Simulation summary

Compound; Symmetry; System; Functional; Remark; Result
cubic SiC; F-43m; Shockley partial of 90° character, Burgers vector 1/6⟨112⟩, line along ⟨110⟩, glide plane (111), core structure: glide set, with the single-period reconstruction, dipole array with cores 15 Å apart; DFT-r2SCAN; not checked against measurements; "smallest bond angle (at the Si core) 94 degrees; largest bond angle (at the Si core) 134 degrees; lowest change in an atom's Voronoi volume from the bulk (at the Si core) -5.6 %; highest change in an atom's Voronoi volume from the bulk (at the Si core) 13.0 %"
cubic NiSi2; Fm-3m; Ni vacancy (V_Ni); DFT-PBEsol; the same calculation in r2SCAN missed its lab check on diffusion in compounds; migration barrier 2.17 eV
cubic BAs; -; interstitial Li (Li_i), lowest-energy structure on the migration pathway; DFT-PBEsol; not checked against measurements; "relaxation volume (charge +1, Fermi level at the valence band top) 7.4 Å³; relaxation volume (charge +1, Fermi level at the conduction band bottom) 6.2 Å³"
rhodium–hafnium neutral-atom pair in isolation; -; head-on approach along the lowest potential curve found, at the stated c.m. energy; scalar-relativistic r²SCAN; "not checked against measurements; lacks spin-orbit coupling, which matters here"; "distance of closest approach (at 1 eV) 1.657 Å; distance of closest approach (at 3 eV) 1.616 Å; distance of closest approach (at 10 eV) 1.514 Å; distance of closest approach (at 30 eV) 1.362 Å; distance of closest approach (at 100 eV) 1.146 Å"
the reaction Ru(cymene)(chd)* → Ru(cyclo[C(CH(CH3)2)CHCHC(CH2)CHCH])(chd)* + H* on Ru(0001) precovered with 3.8 NH per nm²; -; 1.59 nm² cell, chd: 1,3-cyclohexadiene, cymene: p-cymene; harmonic transition-state theory on rev-vdW-DF2; "this method missed its lab check on clean surfaces' barriers; any barrier to entering the layer is left out; may be too fast, as any rise to the separated fragments isn't counted"; log10 of the reaction probability per collision from the gas (300 °C, if the layer doesn't block it) 0.0
the aqueous cleavage of the Ge-H bond of Ge(GeH3)2(SiH3)-H (a cluster model of SiGe) by HF; -; 3 further explicit waters, etchant at 1 mol/L, direct path with no adduct; PBE0-D3(BJ)/SMD//B3LYP-D4; "this method missed its lab check; ωB97M-V's barriers for Ge and SiGe are far above those from measured etch rates"; "Gibbs energy barrier at 25 °C (largest rise from the reactants or any minimum reached first) 143.8 kJ/mol; log10 of the Eyring rate per bond in s⁻¹ (25 °C, 1 mol/L of etchant) -12.4"
clean (111) surface of iridium; -; "C atom (in CH3Al; bonded to 3 H and Al) of reacted AlHMe2 (split into CH3Al (on Ir), H (on Ir) and CH3 (on Ir)), adsorbed at a surface density of 0.98 × 10¹⁴ per cm²"; r²SCAN+rVV10; other products may be lower; "bond length C-H 1.09 Å; bond length C-Al 1.94 Å; height above the adsorbate-free surface's top heavy atom 3.9 Å"
H-containing amorphous SiBCN (8 at.% H, simulated as Si28B24N54C8H10); -; reaction Si-C + NH3 → Si-NH2 + H-C of one molecule with one Si-C bond, one bond chosen for a low TS, 1.93 Å long, coordination 3 N + 1 C at the attacked Si and 2 B + 2 Si at the leaving C, angles to the bond at that C 95°, 112°, 129°; transition-state theory on r²SCAN+rVV10; "not checked against measurements; the glass is a bond-switching model; no tunnelling or back reaction"; "log10 of the prefactor in s⁻¹ (including the zero-point term, 25 °C) 13.9; log10 of the prefactor in s⁻¹ (including the zero-point term, 400 °C) 13.2; log10 of the prefactor in s⁻¹ (including the zero-point term, 900 °C) 13.0"
yttrium–cesium neutral-atom pair in isolation; -; lowest-lying state found, measured from the free-atom dissociation limit; scalar-relativistic PBE0; not checked against measurements; "interaction energy (1.4 Å apart) 67.56 eV; interaction energy (1.5 Å apart) 47.84 eV; interaction energy (1.6 Å apart) 34.13 eV; interaction energy (1.8 Å apart) 17.42 eV; interaction energy (2 Å apart) 8.654 eV; interaction energy (2.2 Å apart) 4.188 eV"
reaction Ti(Cp)* → Ti(cyclo[CCHCHCHCH])* + H* on Al-terminated Al3Ti(110); -; -; harmonic transition-state theory on rev-vdW-DF2; this method missed its lab check on barriers; "log10 of the forward rate constant in s⁻¹ (200 °C) -4.1; log10 of the forward rate constant in s⁻¹ (300 °C) -1.2; log10 of the forward rate constant in s⁻¹ (400 °C) 0.8; log10 of the backward rate constant in s⁻¹ (300 °C, per site at unit coverages) 4.1"
WC; P-6m2; randomly placed Cl atoms on C sites, 2.9 per 100 lattice sites, or 6% of the C sites; DFT-PBEsol; -; "typical distance from Cl to the nearest Cl 5.25 Å; typical distance from Cl to the nearest C 2.83 Å; typical distance from Cl to the nearest W 2.30 Å; typical distance from C to the nearest C 2.84 Å; typical distance from C to the nearest W 2.16 Å; typical distance from W to the nearest W 2.80 Å"
dissociative attachment process e + ReO3Br → O + ReO2Br⁻ in the gas phase; -; -; r²SCAN-D4//ωB97X-D3(BJ); not checked against measurements; thermochemical threshold energy at 0 K 4.00 eV
amorphous Ga-Zn-O with Ga:Zn = 1:2; -; "O atom (bonded to 3 Zn; to 4 Zn without the defect; 3.41 Å from the defect) at an O vacancy holding one H (charge +1; as H on metal; the missing O was bonded to 1 Ga and 3 Zn; nearest metals Ga at 1.8 Å, Zn at 1.9 Å, Zn at 2.4 Å, Zn at 3.0 Å and Zn at 3.2 Å)"; LAK on r²SCAN geometries; "such values missed their lab check; a learned potential made the glass; the sign means little, as η is near 1"; quadrupole coupling C_Q of ¹⁷O 3.09 MHz
monoclinic HfO2; P21/c; In on Hf's site, charge 0, spin 1/2, about C1 symmetry, nucleus: O with 2 Hf at 2.07 to 2.11 Å, 1 O at 2.33 Å and 1 In at 2.49 Å, with the most spin; PBEsol on HSE06 geometries; a lower, rearranged state exists; "isotropic ¹⁷O hyperfine coupling a -26.3 MHz; axial ¹⁷O hyperfine coupling b (A∥ = a + 2b) -71.8 MHz; quadrupole coupling eQVzz/h of ¹⁷O -8.35 MHz; net spin on the atom (in its Voronoi cell) 0.473 electrons"
the gas-phase protolysis MoO2I2 + HCOOH → MoO2(HCOO)I + HI; -; -; ωB97M-V//ωB97X-D3(BJ); this method missed its lab check on activation energies; activation enthalpy at 298 K (from separated reactants, singlet path) 46.0 kJ/mol
Br-adsorbed Ag(100) (θ = 12.0 Br/nm², initially adsorbate-free surface); -; removal of one surface atom as Ag(g), in-plane supercell area: 1.33 nm2; r²SCAN+rVV10; "not checked against measurements; a rebuilt layer, which a real surface needn't reach; an upper bound"; removal energy (at the easiest site found, with any ligands taken from the surface) 3.04 eV
Heusler Rh2CuSn; Fm-3m; r2SCAN structure; r²SCAN + Boltzmann transport with a constant relaxation time; this method missed its lab check on Hall coefficients for a constant mean free path; ordinary weak-field Hall coefficient at 295 K (negative if electron-like) 3.21 ×10⁻¹⁰ m³/C
gaseous CClBrI2; -; name: bromochlorodiiodomethane; ωB97X-D3(BJ); -; "Hirshfeld charge on the C atom -0.07 e; Hirshfeld charge on the Cl atom -0.01 e; Hirshfeld charge on the Br atom 0.00 e; Hirshfeld charge on each I atom 0.04 e"
dehydrated a-SiO2 (strained, exposed Si sites, 1.4 free OH nm⁻²); -; "C atom (in C3H5O2; bonded to 2 H and 2 C) of reacted EtCOOH (split into C3H5O2 (on Si) and H (on O)), adsorbed at a surface density of 0.69 × 10¹⁴ per cm²"; r²SCAN on r²SCAN+rVV10 geometries; "one small patch, and a learned potential made the glass; the surface is metastable, as it has a lower form; other products may be lower"; "Bader charge of C (ground state) 0.02 e; Bader charge of C (with the core hole, counting its charge) -1.08 e; adsorbate's gain of Bader electrons with the core hole (which overstates the charge transfer) 0.07"
gaseous IrBr(CO); -; name: bromo(carbonyl)iridium; ωB97M-V//ωB97X-D3(BJ); -; "change in the cation's energy on relaxing from the neutral's geometry -0.66 eV; change in the anion's energy on relaxing from the neutral's geometry -0.13 eV"
the aqueous cleavage of the Zn-O bond of Zn(OH)(H2O)2-OSn(OH)3 (a cluster model of an oxide of In, Ga, Zn or Sn, such as IGZO or ITO) by H2O2 (keeping its O-O bond); -; 3 further explicit waters, etchant at 1 mol/L, a path on which the metal first binds the new group; ωB97M-V/C-PCM//B3LYP-D4; "this method missed its lab check; includes the metal's uptake of water; the metal may hold too few waters; forms with a further bridge, which can be much lower, were left out"; "Gibbs energy of the reactant complex relative to the separated reactants (25 °C) -76.6 kJ/mol; Gibbs energy of the first transition state relative to the separated reactants (Zn-O forms, 25 °C) -67.2 kJ/mol; Gibbs energy of the intermediate relative to the separated reactants (with the bond whole and a new group other than water on the metal, 25 °C) -64.1 kJ/mol; Gibbs energy of the second transition state relative to the separated reactants (2 Zn-O bonds break, 25 °C) -57.2 kJ/mol; Gibbs energy of the product complex relative to the separated reactants (25 °C) -47.2 kJ/mol"
gas-phase dissociative electron attachment e⁻ + HfMeCl2 → HfMeCl⁻ + Cl; -; -; ωB97M-V//ωB97X-D3(BJ); not checked against measurements; thermochemical threshold energy at 0 K 4.42 eV
amorphous Si3N4 with 4.3 NH2 and 4.3 NH per nm², carrying the product of N-H* + WCl5 → N-WCl4* + HCl; -; reaction WCl4* + H2 → WHCl3* + HCl, 1.16 nm² cell, gas at 10 Pa; transition-state theory on ωB97M-V//r²SCAN+rVV10; "not checked against measurements; its edge-sharing tetrahedra may be unusually reactive; one patch of a glass that a learned potential made; the slab has a lower form"; "log10 of the net rate per site in s⁻¹, ignoring competing reactions (150 °C) -13.7; log10 of the net rate per site in s⁻¹, ignoring competing reactions (250 °C) -10.6; log10 of the net rate per site in s⁻¹, ignoring competing reactions (350 °C) -8.5; log10 of the net rate per site in s⁻¹, ignoring competing reactions (450 °C) -7.0"
rutile MgF2; -; interstitial O (O_i); DFT-HSE06; -; "distance from the O atom to its nearest neighbour, F (charge +1) 1.37 Å; distance from the O atom to its nearest neighbour, F (charge 0) 1.44 Å; distance from the O atom to its nearest neighbour, Mg (charge -1) 2.00 Å"
Al-doped, O-deficient Pca2_1 Hf0.5Zr0.5O2 with Al on 6.25% of cation sites and O vacancies on 1.56% (charge-compensating) plus 1.56% (uncompensated) of the O sites; -; mechanically free, single SQS configuration Hf15Zr15Al2O62, uniform polarization flip, spacer layers turn polar and polar layers turn into spacers; HSE06 on r²SCAN+rVV10 geometries; -; theoretical band gap (at the transition state) 2.32 eV
cubic Cu; Fm-3m; isolated 1.86 nm thick (111) slab, 9 atomic planes, ordered array of 9 O adatoms per nm² on the upper surface, at 300 K, current flow in the [10-1] direction; DFT-r2SCAN; "not checked against measurements; magnetic here, unlike the bulk, perhaps spuriously; functionals differ widely on its moments"; "ballistic conductance per width 19.6 G₀/nm; ballistic conductance per cross-sectional area 0.818 ×10¹⁵ S/m²; ratio to the bulk's ballistic conductance per area 0.697; ratio to the bulk's conductivity (at the same constant relaxation time) 0.517; share of the ballistic conductance in the majority spin channel 51 %; ratio to the clean film's ballistic conductance (along the same crystal direction) 0.690"
GaN; -; interstitial H (H_i), charge 0, spin 1/2, about C3v symmetry, nucleus: Ga with 4 N at 1.95 Å, 3.97 Å from the atom with the most spin, mean of 3 alike; DFT-HSE06; this charge is never the stable one; "quadrupole coupling eQVzz/h of ⁶⁹Ga 1.72 MHz; field-gradient asymmetry η 0.52; net spin on the atom (in its Voronoi cell) 0.002 electrons; net p spin on the atom (in its PAW sphere) 0.001 electrons; net d spin on the atom (in its PAW sphere) 0.001 electrons"
a-InGaZnO4 (cooling rate 270 K/ps); -; "22 non-hydroxyl O atoms (those within 4 Å of the defect) at an O vacancy holding two H (charge +2; as one H on metal and a hydroxyl; the missing O was bonded to 1 In, 1 Ga and 2 Zn; nearest metals Ga at 1.8 Å, Zn at 2.1 Å, In at 2.3 Å, Zn at 2.5 Å and Zn at 3.3 Å)"; DFT-r2SCAN; "not checked against measurements; a learned potential made the glass; without the cell's charged background, about 0.2 eV higher per unit of positive charge"; mean initial-state O 1s binding-energy shift (relative to the same atoms without the defect) 0.07 eV
gas-phase reaction Si(allyl)Cl3 → SiCl3 + allyl; -; -; a collision-limit estimate on CCSD(T)//PBE0-D3(BJ); "not checked against measurements; the program warned about an electronic state"; "log10 of an upper bound on the high-pressure rate constant in s⁻¹ (200 °C) -17.2; log10 of an upper bound on the high-pressure rate constant in s⁻¹ (300 °C) -10.9; log10 of an upper bound on the high-pressure rate constant in s⁻¹ (400 °C) -6.5"
reaction NH3* + F* → NH2* + HF* on the Co/Si-terminated CoSi(100) surface; -; -; harmonic transition-state theory on r²SCAN+rVV10//rev-vdW-DF2; "the same calculation in rev-vdW-DF2 missed its lab check on barriers; the energy of spin polarization is rev-vdW-DF2's; the slab's lower magnetic state isn't used"; log10 of the backward rate constant in s⁻¹ (300 °C, per site at unit coverages) 10.8
chlorine substituted for silicon at the (011) twin boundary in MnP-structured NiSi; -; with 1.51 solute atoms per square nanometre; DFT-r2SCAN; -; "shortest Cl-Ni distance 2.25 Å; Bader charge of the Cl solute -0.58 e; expansion normal to the boundary, relative to the clean one 0.07 Å"
F on O's site in amorphous Ga-Zn oxide (Ga:Zn = 5:1); -; at an O site originally bonded to Ga at 1.82 Å, Ga at 1.84 Å, Ga at 1.95 Å, Fermi level at the conduction band minimum, against ½F2 and ½O2; DD-PBE0; "a learned potential made the glass; not checked against measurements; one site in one model; may include the glass's own relaxation; the ion has left its site, so it's more like an interstitial near a neutral vacancy"; formation energy (charge -1) -0.21 eV